Simulation summary

Formula, Symmetry, System, measured, Method, Remark, Result
V, Pm-3n, "(001) slab, 4.1 Å film", "V (bcc, Im-3m): mean surface energy = 2.5 J/m²", DFT (r2SCAN), -, surface energy 2.93 J m⁻²
GaAlS3, Cmc21, "2D sheet, 1 layer", -, HSE06+D3, -, me* 0.33 m_e
Mn13Si3, Pm-3m, "vanadium substituting for manganese (site 2 of 4), 1 in 26", -, PET-OMat-S (machine-learned potential), -, ΔE_sub -0.56 eV
Au2SnBi2, P21/m, "(010) surface, 8.6 Å film", -, OFR2, doubtful, density of states N(E) averaged over approximately EF ± 0.2 eV 0.371 states/eV per atom
Mg2YAu, Cmcm, "(100) slab, 10.9 Å film", -, DFT-PBEsol, -, workfunction 3.61 eV
Ti2PtCuAl2, P-6m2, "Hf substituting for Ti, 1 in 16", -, r2SCAN+rVV10, "doubtful: the cells may differ in a second way, such as a distortion that only some of them made, so their differences needn't come from the stated change", density of states N(E) averaged over approximately EF ± 0.4 eV 0.657 states/eV per atom
MgPt2In, -, "slab model of the (100) surface, about 8 Å thick ({110} on the underlying tetragonal axes)", -, DFT (r2SCAN), doubtful, density of states N(E) averaged over approximately EF ± 0.2 eV 0.399 states/eV per atom
Mg3HfZr12, P4/mmm, -, -, DFT-PBEsol, -, density of states N(E) averaged over approximately EF ± 0.4 eV 1.091 states/eV per atom
Nb4RhPt3, P4/mmm, "(110) slab, 9.9 Å film", -, SOGGA, -, workfunction 4.38 eV
Sc3SiC, Pm-3m, "neutral interstitial oxygen atom (O(i)), 40-atom cell, from the pure elements", -, hybrid DFT (HSE06), doubtful: it includes the strain energy of another functional's geometry, formation enthalpy -4.27 eV
CrGa2AlO6, R3, -, -, hybrid DFT (HSE06), -, calculated largest Eg near the Fermi energy 4.977 eV; calculated energy gap between occupied and unoccupied states 4.977 eV; maximum spin magnetic moment on a single atom 2.870 μB
La3PS2, C2/m, -, -, DFT (r2SCAN), -, volume 26.3 Å^3/atom
Ta2RuCoSi2, R-3m, "neutral vacancy on the silicon sublattice (VSi), 24-atom cell", -, DFT (r2SCAN), -, density of states N(E) averaged over approximately EF ± 0.4 eV 0.591 states/eV per atom
Sr2Cu4Ga3Sn, P-4m2, "neutral vacancy on the copper sublattice (VCu) (site 3 of 3), 30-atom cell, from the pure elements", -, DFT-PBEsol, -, formation enthalpy 0.54 eV
Sn2SiGe2, C2/m, -, -, DFT-PBEsol, -, density of states N(E) averaged over approximately EF ± 0.2 eV 0.504 states/eV per atom
FeC6Sn2N6, P-3, "2D sheet, 2 layers", -, rVV10, doubtful, directional harmonic mean hole mass ⟨1/mh*⟩⁻¹ 2.685 m_e
ferroelectric LiNbO3, -, "antimony substituting for lithium (SbLi), 1 in 8", -, DFT-PBEsol, "doubtful: the moment doesn't fit the electron count, so bands are partly filled on this k-mesh", net spin magnetization integrated over the cell 0.722 μB; maximum spin magnetic moment on a single atom 0.085 μB
SrCaCo4GaB3, C2, -, -, AM05, doubtful: it includes the strain energy of another functional's geometry, E_form -0.22 eV/atom
wadsleyite (Mg2SiO4), Imma, "nickel substituting for magnesium (NiMg) (site 2 of 3), 1 in 16", -, DFT-PBEsol, -, net spin magnetization integrated over the cell 2 μB; maximum spin magnetic moment on a single atom 1.563 μB
MnAl4, -, "slab model of the (110) surface, about 9 Å thick ({210} on the underlying cubic axes), with Tl for the outermost Al", -, PBEsol+DMFT, -, calculated electronic band gap 0.00 eV
AuSbS2, P-1, "neutral S vacancy (site 1 of 2), 32-atom cell, from the pure elements", -, DFT-PBEsol, doubtful: it includes the strain energy of another functional's geometry, formation enthalpy 1.33 eV
Ti4SiC2, Cmcm, -, -, PET-OMAD-S (machine-learned potential), -, E_form -0.88 eV/atom
Sc3PtGa5, P-62m, "(10-10) surface, 5.7 Å film", -, r2SCAN+SOC, doubtful: it includes the strain energy of another functional's geometry, surface energy 1.63 J m⁻²
NbRuRhAl, -, "slab model of the (110) surface, about 8 Å thick", -, hybrid DFT (HSE06), -, workfunction 4.46 eV
BaNb2O6, C2/m, "(110) slab, 10.8 Å film", -, DFT (r2SCAN), -, E_vac − E_VBM 6.87 eV
SrZnCdGa2, C2, -, -, DFT (r2SCAN), -, volume 21.8 Å^3/atom
Al2Ga2N3P, Pm, -, -, hybrid DFT (HSE06), -, calculated electronic band gap 0.83 eV
CdIn2O4, I41/amd, -, -, DD-PBE0, -, calculated largest Eg near the Fermi energy 3.028 eV; calculated energy gap between occupied and unoccupied states 3.028 eV
WSnS4, Cm, "2D sheet, 2 layers", -, hybrid DFT (HSE06), -, density of states N(E) averaged over approximately EF ± 0.2 eV 0.187 states/eV per atom
La3CuSiSe7, P63, -, -, DFT-PBEsol, -, E_form -1.47 eV/atom
MgPd2Ag6, C2/m, -, -, PET-MAD-S 1.6 (machine-learned potential), -, E_form -0.17 eV/atom
Be4SiC3N8, C2, -, -, PET-OMAD-S+D3(BJ) (machine-learned potential), -, volume 6.6 Å^3/atom